First-principles data

| compound | space group | system | theory | remark | result |
|---|---|---|---|---|---|
| CeNiAs | P-6m2 | Si atom occupying an As lattice site (SiAs), substituted fraction x = 1/8 | r2SCAN meta-GGA | doubtful: the cells may be in different spin or electronic states, so their differences needn't come from the stated change | near-Fermi-level density of states (DOS, window half-width ≈ 0.4 eV) 1.146 states/eV per atom; spin polarisation of the electronic states near the Fermi level 68.11 %; total magnetic moment per cell 7.042 μ_B; maximum atom-resolved spin moment 0.793 μ_B |
| TaW | P-1 | - | HSE06 hybrid DFT | - | near-Fermi-level density of states (DOS, window half-width ≈ 0.4 eV) 0.592 states/eV per atom |
| Sc5Au4In(101) | P4/mmm | t_film = 9.9 Å | r2SCAN meta-GGA | - | mean nearest-neighbour distance 2.827 angstrom; slab thickness d between the centres of the outermost atoms 9.220 angstrom; shortest nearest-neighbor distance 2.751 angstrom |
| K2SnBr4 | C2/m | - | r2SCAN meta-GGA | - | heat of formation -1.6 eV atom⁻¹ |